Calculated properties

## InAl3N2As2 (Cm), at 3 GPa
DFT-LDA results
computed band gap: 0.00 eV

## orthorhombic intermetallic CaYCu2Ga (Imm2, orthorhombic), fixed CaYIr2Ga cell
MACE-MPA-0 (machine-learned potential) results
bulk modulus: 53 GPa

## orthorhombic ScAgTeS (I2_12_12_1, orthorhombic)
r²SCAN results
mean electron effective mass: 0.74 m_e

## La2TiAlSe6 (Fm-3m)
PET-OMat-S (machine-learned potential) results
formation energy: -1.20 eV/atom